Formula  System  Theory  Remark  Result
hydroxylated monoclinic HfO2(-111), with 2.3 terminal OH, 2.3 bridging OH and 2.3 H2O per nm²  surface Hf atom (bonded to 6 O, and to N of the adsorbate; 1.9 Å below the adsorbate-free surface's top heavy atom) beside the adsorbed product of the step O-H* + Zr(NMe2)4 → O-Zr(NMe2)3* + HNMe2, coverage 0.76 per nm²  HSE06 ΔSCF on r²SCAN+rVV10 geometries  its lab check passed, but had no case like this; its calibration, in a metal, may not carry over; the product may have lower forms; less sure for a transition metal in a compound  core-level Hf 4f7/2 binding energy (from the vacuum level of the adsorbate-free surface, calibrated to one measured line) 21.14 eV
amorphous SiO2 with 4.1 OH groups/nm²  O atom (in C2H7O2Si; bonded to C and Si; accepting an H bond from O) of the adsorbed product of the step O-SiMe(OMe)2* + H2O → O-SiMe(OH)(OMe)* + MeOH (earlier: SiMe(OMe)3 binds at O-H and loses OMe as MeOH), adsorbed at a surface density of 0.69 × 10¹⁴ per cm²  r²SCAN ΔSCF on r²SCAN+rVV10 geometries  its lab check passed, but had no case like this; one small patch, and a learned potential made the glass; the surface is metastable, as it has a lower form; the product may have lower forms  core-level O 1s binding energy (from the vacuum level of the adsorbate-free surface, calibrated to one measured line) 538.24 eV; core-level O 1s binding-energy shift (relative to the substrate's own line) 0.04 eV; initial-state part of the O 1s shift (relative to the substrate's own line) -0.10 eV; final-state (screening) part of the O 1s shift (relative to the substrate's own line) 0.14 eV